Simulation summary

r2SCAN predicts that Ba2Mn3CuGe4 in P4/nmm has a calculated E_g of 0.00 eV.
HSE06 gives rhombohedral Fe1 O3 Y1 in R3c, No. 161 a mean AM spin splitting at the HSE06 level of 0.035 eV.
r2SCAN predicts that a (110) slab of tetragonal Mn2 Sc1 Ti4 in I4/mmm, No. 139 has a γ_surf of 1.70 J/m^2.
r2SCAN gives tetragonal La1 Pd6 Si3 in P4/mmm, No. 123 a calculated E_g of 0.00 eV.
r2SCAN predicts that tetragonal N3 Nd2 Zr3 in P4/n, No. 85 has a D_calc of 6.85 g/cm^3, a formation energy ΔE_cp relative to the most competing phases of 90 meV per atom and a density of states at the Fermi level of 0.61 per eV per atom.
r2SCAN+U predicts that NiSO4 in Pnma has a total magnetic moment per atom of 0.00 μB/atom.
r2SCAN predicts that β-NbO(PO4) in Pnma, No. 62 has an optical dielectric constant calculated with r2SCAN of 3.84.
r2SCAN predicts that trigonal Fe1 Ir1 Ru1 in P3m1, No. 156 has a G of 148 GPa and a modulus of elasticity of 376 GPa.
r2SCAN gives orthorhombic Ca1 Sc2 Si2 in Pnma, No. 62 (remark: the magnetic order is undecided) a total magnetic moment per atom of 0.06 μB/atom.
r2SCAN+rVV10 predicts that a (001) slab of tetragonal Hg7 Mg1 Te8 in P-4m2, No. 115 has a γ_surf of 0.24 J/m^2.
r2SCAN+rVV10 gives tetragonal Mo1 Te5 Ti2 V1 in I4mm, No. 107 (remark: the magnetic order is undecided) a maximum local magnetic moment of 1.58 μB, a saturation magnetization of 0.07 T, an absolute DOS spin polarization at E_F of 13 % and an energy gain of the FM state over the most stable alternative spin configuration of 0.0 meV per magnetic atom.
r2SCAN predicts that tetragonal Au3 La1 Zn5 in P4mm, No. 99 has a total magnetic moment per atom of 0.00 μB/atom.
UppASD on a fit to orders in HSE06 predicts that SrMn2As2 in P-3m1 has an AFM transition temperature T_N (as used in spin dynamics) of 356 K, a f_max of the magnon dispersion at 300 K of 12.5 THz and a linewidth of the highest spin-wave mode at T = 300 K of 4.0 THz.
r2SCAN predicts that Sr5CoP4 in P21/m has a total magnetic moment per atom of 0.00 μB/atom.
r2SCAN gives WNiRu in P21/m a total magnetic moment per atom of 0.00 μB/atom.
r2SCAN gives tetragonal Cr2 Ir1 O6 in P42/mnm, No. 136 a D_calc of 7.32 g/cm^3, a formation energy ΔE_cp relative to the most competing phases of -5 meV per atom, an E_coh per atom of 5.25 eV atom⁻¹ and a density of states at the Fermi level of 0.18 per eV per atom.
HSE06 predicts that tetragonal Ir1 Mg1 O6 Sr2 in I4/m, No. 87 has a calculated minimum direct band gap of 1.81 eV, a D_calc of 6.64 g/cm^3 and a formation energy ΔE_cp relative to the most competing phases of -58 meV per atom.
r2SCAN+rVV10 gives monoclinic Co2 O5 Te1 in C2/c, No. 15 a total magnetic moment per atom of 0.00 μB/atom.
r2SCAN+rVV10 predicts that orthorhombic Cr1 Nb1 P3 in Cmc21, No. 36 has an atomic volume of 14.7 Å3/atom.
r2SCAN predicts that RuSi2O6 in P21 has a maximum local magnetic moment of 1.05 μB, a saturation magnetization of 0.00 T and an energy gain of the FM state over the most stable alternative spin configuration of -54.3 meV per magnetic atom.
r2SCAN gives a (211) slab of cubic B1 Fe2 Pd6 in Fm-3m, No. 225 a γ_surf of 1.72 J/m^2.
r2SCAN predicts that tetragonal Ga2 Pt1 in P4/n, No. 85 has a G of 34 GPa and a modulus of elasticity of 94 GPa.
r2SCAN+U predicts that tetragonal Mn1 O6 Sn2 in P42/mnm, No. 136 has a D_calc of 6.43 g/cm^3 and a formation energy ΔE_cp relative to the most competing phases of 35 meV per atom.
r2SCAN gives HfVPt6 in Fm-3m an enthalpy of formation of -0.82 eV atom⁻¹.
r2SCAN predicts that orthorhombic Si5 Sn1 in Imm2, No. 44 has a D_calc of 3.23 g/cm^3, a formation energy ΔE_cp relative to the most competing phases of 75 meV per atom and an E_coh per atom of 4.36 eV atom⁻¹.
r2SCAN gives Sr5As2S2 in P-4m2 an enthalpy of formation of -1.77 eV atom⁻¹.
r2SCAN+rVV10 gives a (210) slab of cubic Hg3 Mg1 Te4 in P-43m, No. 215 a γ_surf of 0.30 J/m^2.
r2SCAN+rVV10 predicts that orthorhombic Bi2 C1 Mg5 in Pnma, No. 62 has a D_calc of 5.48 g/cm^3, a formation energy ΔE_cp relative to the most competing phases of 36 meV per atom and an E_coh per atom of 2.89 eV atom⁻¹.
r2SCAN predicts that hexagonal C6 Pb1 Si2 Ti9 in P63/mmc, No. 194 has an enthalpy of formation of -0.88 eV atom⁻¹.
r2SCAN predicts that orthorhombic F1 Fe2 O5 Pr1 Sr1 in Imm2, No. 44 has an atomic volume of 12.2 Å3/atom.
r2SCAN gives orthorhombic Ge1 P2 Sr5 in Pna21, No. 33 an atomic volume of 31.7 Å3/atom.
DD-r2SCANH with spin-orbit coupling predicts that orthorhombic Ca2 S4 Sn1 in Cmmm, No. 65 has a DD-r2SCANH minimum direct gap minus fundamental gap of 0.00 eV.